First-principles data

When 1T-NbTe2 (at a pressure of 1 GPa) is calculated with LDA (VWN), the calculated Eg is 0.00 eV. Experimentally, NbTe2 (phase not stated) at ambient pressure has a band gap of 0 eV (metallic, no gap).

When RbLiWO4 (I-4, #82) is calculated with HSE06 hybrid DFT, the calculated Eg is 6.54 eV.